Task: estimate the PBEsol (partly with r2SCAN force constants) + T-matrix and Boltzmann transport result for a vacant P lattice site in zinc-blende GaP (defects of charge +1, ignoring scattering from mobile carriers) (remark: the same calculation in r2SCAN missed its lab check on dopants that give free carriers; the defect's scattering is probably a little low; a lower structure may have been missed; this charge state may not be the stable one; rough, as an atom is too loosely held to be harmonic).
Answer: defect concentration at which κ_latt(300 K) is 10% below its defect-free value 8.2e+17 per cm³ and defect concentration at which κ_latt(300 K) is 50% below its defect-free value 1.4e+19 per cm³

Task: estimate the GGA-PBEsol result for C40 VSi2 (P6222, hexagonal) (remark: not checked against measurements).
Answer: electron-phonon mass enhancement parameter λ 0.376, transport electron-phonon coupling constant λtr along a 0.377, λtr,c 0.404 and ωln (log-averaged phonon frequency) 33.3 meV

Task: estimate the DFT-LDA result for Mg+V co-substituted AlN in the zinc blende structure (cation site fractions: Mg 33.3%, V 16.7%) (cell and ions relaxed to zero stress, single Al24Mg16V8N48 SQS cell) (remark: the same calculation in HSE06 missed its lab check).
Answer: calculated energy band gap (counting any defect levels) 0.08 eV

Task: estimate the r2SCAN ΔSCF on r2SCAN+rVV10 geometries result for a Cl atom (in Cl2HSi; bonded to Si; one of 2 alike) of reacted SiHCl3 (split into Cl2HSi (on Ge) and Cl (on Si)) on clean p(2×2)-reconstructed Si0.5Ge0.5(100) surface with asymmetric dimers (surface coverage 0.82 nm⁻²) (remark: not checked against measurements; one random arrangement of the alloy; other products may be lower).
Answer: Cl 2p3/2 CLS vs. Si-bonded Cl in gas-phase SiHCl3 -1.88 eV, ΔBE_initial(Cl 2p3/2) vs. Cl bonded to Si in SiHCl3(g) 0.04 eV and final-state contribution to the Cl 2p3/2 core-level shift relative to Cl bonded to Si in gas-phase SiHCl3 -1.92 eV